r2SCAN gives monoclinic hafnium titanium molybdenum nitride Hf2Ti3Mo3N8 [Pm] (at 10 GPa) a density of states within about 0.4 eV of the Fermi level of 0.351 states/eV per atom.
r2SCAN predicts that tetragonal BaPb3Al2Bi2O12 [I4mm] (remark: doubtful) has a density of states within about 0.4 eV of the Fermi level of 0.061 states/eV per atom.
LDA predicts that orthorhombic InB5As6 [Amm2] (at 1.5 GPa) has a density of states within about 0.4 eV of the Fermi level of 0.105 states/eV per atom.
PBEsol gives Nb2WHfO8 [C2/m] (on the lattice of Nb2WVO8) a density of states within about 0.4 eV of the Fermi level of 0.490 states/eV per atom.
LDA gives orthorhombic Nb8C3N5 [Amm2] (+2.25% uniaxial strain along [010]) a density of states within about 0.4 eV of the Fermi level of 0.430 states/eV per atom.
PBE gives orthorhombic ScHfMo2Ga2 intermetallic [Amm2] (-1.5% uniaxial strain along [010]) (remark: doubtful: the average over energy may be far from the value at the Fermi level itself, and can even change the other way) a density of states within about 0.4 eV of the Fermi level of 0.707 states/eV per atom.
revPBE gives trigonal AgCuAl3 intermetallic [P3m1] (-2.4% biaxial strain in the (0001) plane) a density of states within about 0.4 eV of the Fermi level of 0.277 states/eV per atom.
vdW-DF-cx gives orthorhombic calcium indium germanide Ca2InGe [Fmmm] (on the lattice of Ca2CdGe) a density of states within about 0.4 eV of the Fermi level of 0.458 states/eV per atom.
LAK predicts that orthorhombic tungsten tantalum oxide WTa3O8 [Pmmm] has a density of states within about 0.4 eV of the Fermi level of 0.390 states/eV per atom.
r2SCAN gives orthorhombic titanium vanadium oxide TiVO4 [Pmc21] (+2% biaxial strain in the (001) plane) a density of states within about 0.4 eV of the Fermi level of 0.127 states/eV per atom, a spin polarisation near the Fermi level of 98.18 % and a largest spin moment on one atom of 1.074 μB.
PBE predicts that monoclinic AlGaNAs [Pc] (remark: doubtful: the average over energy may be far from the value at the Fermi level itself, and can even change the other way) has a density of states within about 0.4 eV of the Fermi level of 0.100 states/eV per atom.
PBEsol gives orthorhombic FePt2Ni9 intermetallic [Cmmm] a density of states within about 0.4 eV of the Fermi level of 1.288 states/eV per atom, a spin polarisation near the Fermi level of -57.71 % and a largest spin moment on one atom of 2.973 μB.
PBE+D3(BJ) predicts that hexagonal AlB2As3 [P-6m2] has a density of states within about 0.4 eV of the Fermi level of 0.261 states/eV per atom.
LDA gives monoclinic tantalum chromium nitride TaCr5N6 [Cm] (no spin) a density of states within about 0.4 eV of the Fermi level of 0.665 states/eV per atom.
PBEsol gives tetragonal Cr5B2Si [I4/mcm] a density of states within about 0.4 eV of the Fermi level of 0.987 states/eV per atom.
r2SCAN+rVV10 predicts that orthorhombic GaP2N3 [Cmcm] has a density of states within about 0.4 eV of the Fermi level of 0.248 states/eV per atom.
PBEsol gives Ti7CN6 [R-3m] a density of states within about 0.4 eV of the Fermi level of 0.377 states/eV per atom.
WC predicts that Sr2CrO4 [Fmmm] (remark: not the ground state) has a density of states within about 0.4 eV of the Fermi level of 0.528 states/eV per atom and a largest spin moment on one atom of 1.669 μB.
LAK predicts that Ti8CN3 [P2/m] (at 3 GPa) has a density of states within about 0.4 eV of the Fermi level of 0.460 states/eV per atom.
r2SCAN predicts that monoclinic RhBi2 intermetallic [P21/c] (-1.5% biaxial strain in the (001) plane) has a density of states within about 0.4 eV of the Fermi level of 0.310 states/eV per atom, an energy relative to the unstrained cell of 6.777 meV/atom and a mean in-plane stress, positive in tension of -2.918 GPa.
PBE gives hexagonal Ta6AsP5 [P-62m] (+2% uniaxial strain along [0001]) a density of states within about 0.4 eV of the Fermi level of 0.312 states/eV per atom.
PBE predicts that trigonal WMoPt3Al7 intermetallic [P312] (-3% biaxial strain in the (11-20) plane) has a density of states within about 0.4 eV of the Fermi level of 0.436 states/eV per atom, an energy relative to the unstrained cell of 23.52 meV/atom and a mean in-plane stress, positive in tension of -8.312 GPa.
r2SCAN+rVV10 gives trigonal cadmium magnesium copper oxide Cd3MgCu2O6 [P31m] a density of states within about 0.4 eV of the Fermi level of 0.361 states/eV per atom, a spin polarisation near the Fermi level of -91.51 % and a largest spin moment on one atom of 0.632 μB.
RPBE predicts that monoclinic ordered WGe0.5Si1.5 [Pm] (-3% uniaxial strain along [001]) has a density of states within about 0.4 eV of the Fermi level of 0.152 states/eV per atom.
r2SCAN gives WMo3Te8 [Pm] (+3% biaxial strain in the (001) plane, other dimensions held) a density of states within about 0.4 eV of the Fermi level of 0.336 states/eV per atom.
AM05 predicts that orthorhombic Ba8Bi2AsP [Amm2] has a density of states within about 0.4 eV of the Fermi level of 0.544 states/eV per atom.
PBEsol gives MoRe2O9 [P4/mmm] (+2% biaxial strain in the (100) plane) (remark: doubtful) a density of states within about 0.4 eV of the Fermi level of 0.180 states/eV per atom and an energy relative to the unstrained cell of 20.09 meV/atom.
r2SCAN+rVV10 predicts that cubic thorium boride ThB12 [Fm-3m] (+2.4% biaxial strain in the (111) plane) has a density of states within about 0.4 eV of the Fermi level of 0.128 states/eV per atom.
r2SCAN+D3(BJ) gives monoclinic titanium niobium nitride TiNb2N3 [C2/m] (-2.4% biaxial strain in the (001) plane) a density of states within about 0.4 eV of the Fermi level of 0.414 states/eV per atom.
PBEsol predicts that orthorhombic barium calcium niobium oxide Ba2CaNb3O9 [Cmmm] (+2% uniaxial strain along [100]) has a density of states within about 0.4 eV of the Fermi level of 0.239 states/eV per atom, an energy relative to the unstrained cell of 3.375 meV/atom and a uniaxial stress, positive in tension of 4.116 GPa.
LDA gives trigonal Si8C7Ge [P3m1] a density of states within about 0.4 eV of the Fermi level of 0.110 states/eV per atom.
LDA predicts that monoclinic ruthenium tungsten titanium oxide RuWTi2O8 [Cm] (on the lattice of HfWTi2O8) has a density of states within about 0.4 eV of the Fermi level of 0.248 states/eV per atom.